First-principles data

[LDA] Ga5P4As in R3m: ΔHf = -0.38 eV/atom
[PET-OMAD-S (machine-learned potential)] tetragonal WTiO5 in I4mm: cell volume per atom = 17.4 Å^3/atom